First-principles data

r²SCAN+rVV10 run on CuCd2BSe4 in I-42m finished: calculated energy band gap = 1.0 eV
PBEsol run on Y16PdAl15O48 in P-1, (120) surface (remark: may be polar) finished: surface energy σ = 1.5 J/m^2
r2SCAN run on Zr2NiAl3 (01-15) surface in R-3m finished: work function φ = 3.9 eV
rev-vdW-DF2 run on Ta3SeI3Br4 in P3m1 finished: E_f = -0.7 eV atom⁻¹
HSE06+D3 run on ordered GaSb0.5P0.5 in I-42d finished: calculated energy band gap = 1.6 eV
r²SCAN+rVV10 run on Hf2S in P63/mmc finished: bulk modulus B = 143 GPa
r2SCAN run on Y3InO (100) surface in Pm-3m (remark: on the Y2O side of (100), next to Y) finished: kinetic barrier to dissociation of surface-bound NH3 with the r2SCAN meta-GGA = 0.57 eV, r2SCAN energy of NH3 fragments coadsorbed on neighboring sites = -2.94 eV, r2SCAN transition-state energy for NH3 dissociation = -0.325 eV
r²SCAN+rVV10 run on CoHg8As7P8 in P1 finished: total magnetic moment per atom = 0.0 μB per atom